{"formula": "Pca2_1 HfO2 (011) slab in vacuum (8 cation layers)", "case": "P ∥ c, Cl⁻(ads) on the P+ face and H⁺(ads) on the P− face, 1 of each per 37 Å² cell", "xc": "one-shot HSE06 on r²SCAN+rVV10 orbitals and geometries", "remark": "not checked against measurements; the bare film is only metastable", "reaction energy relative to the bare film per pair of charges added to the surfaces, with uptake of HCl (negative if favorable) [eV]": -3.169}
{"formula": "amorphous SiO2 with 4.1 F/nm²", "case": "etch step (*O)SiF3 + F(g) → *O• + SiF4(g) (F• breaking the last Si-O back bond, from the Si side; once the site has reacted with 1 HF), site with one Si atom initially bonded to three F (1.56, 1.56, 1.57 Å) and one O (1.60 Å), 1.45 nm² surface cell", "xc": "r²SCAN+rVV10", "remark": "one patch of a glass that a learned potential made; one site of one small amorphous model; the surface is metastable, as it has a lower form", "ZPE(TS) − ZPE(adsorbed state) [eV]": 0.00, "ZPE correction to the transition-state energy (vs. separated reactants) [eV]": 0.01, "ΔZPE_ads (before reaction) [eV]": 0.02, "difference in zero-point vibrational energy between the separated products and the separated reactants [eV]": 0.00}
{"formula": "monoclinic zirconium(IV) oxide", "case": "Al_Zr-Hf_Zr, charge 0, spin 1/2, about C1 symmetry, nucleus: O with 3 Zr at 2.05 to 2.20 Å, 2.76 Å from the atom with the most spin", "xc": "r²SCAN on HSE06 geometries", "remark": "a lower, rearranged state exists; in a test radical the isotropic part was over 25% off the all-electron value", "¹⁷O isotropic hyperfine coupling constant [MHz]": -11.0, "anisotropic ¹⁷O hyperfine coupling constant b (A∥ = a + 2b) [MHz]": -8.85}
{"formula": "α-aluminum(III) oxide", "sg": "R-3c", "case": "Ni_i defect, neutral charge state", "xc": "HSE06 (partly with r²SCAN force constants) + T-matrix", "remark": "not checked against measurements", "lowest-lying phonon scattering resonance frequency, phase-shift derived, sharp or broad [THz]": 2.2}